DFT results

Within r2SCAN+rVV10, a top Al atom (originally bonded to 3 F and 3 O) carrying 3 I (the surface has 3 F fewer) on fluorinated α-Al2O3(0001), with 10.2 F per nm² (in a rebuilt form of the surface, 1.37 nm² cell) (remark: a state may be metastable; the starting site has a lower form; the surface has many rebuilt forms, and lower ones may exist) is found to have an Al Bader charge of 2.42 e, a total Bader charge on the ligands of -2.14 e, an outward shift of the Al atom of 0.02 Å, a smallest bond length linking the aluminum atom to the surface of 1.89 Å and a number of bonds anchoring the aluminum atom to the surface that remain of 3. The added Al atom (originally bonded to 5 F) carrying 1 hfac (the surface has 1 F fewer) on α-AlF₃(01-12) with a single AlF₃ ad-unit (1.92 nm² cell) was studied in r2SCAN+rVV10 (remark: a state may be metastable), where its Al Bader charge equals 2.62 e, its total Bader charge on the ligands equals -0.86 e, its outward shift of the Al atom equals 0.55 Å, its smallest bond length linking the aluminum atom to the surface equals 1.73 Å and its number of bonds anchoring the aluminum atom to the surface that remain equals 2. Within r2SCAN+rVV10, a neutral Al atom on Ga's site in bare (10-10) face of GaN with −3.0% strain parallel to the surface (1.24 nm² cell) is found to have a Bader charge of the Al atom (in the top atomic layer) of 2.43 e, a Bader charge of the Al atom (in the second atomic layer) of 2.50 e, a Bader charge of the Al atom (in the third atomic layer) of 2.50 e, a Bader charge of the Al atom (in the fourth atomic layer) of 2.50 e and a Bader charge of the Al atom (in the sixth atomic layer) of 2.50 e. Al on Mo's site in a stack of amorphous Al2O3 between Mo(110) electrodes (in the electrode's outer plane at interface 1, at a site bonded to 3 Al + 10 Mo, 8.9×10¹³ per cm²) was studied in HSE (remark: one site in one model), where its Bader charge on Al equals 0.83 e. A top Al atom (originally bonded to 4 F and 2 O) carrying 2 Br (the surface has 2 F fewer) on AlOF (amorphous) (in a rebuilt form of the surface, 1.39 nm² cell) was studied in r2SCAN+rVV10 (remark: a state may be metastable; one site of one small amorphous model), where its Al Bader charge equals 2.57 e, its total Bader charge on the ligands equals -1.56 e, its outward shift of the Al atom equals -0.05 Å, its smallest bond length linking the aluminum atom to the surface equals 1.83 Å and its number of bonds anchoring the aluminum atom to the surface that remain equals 4.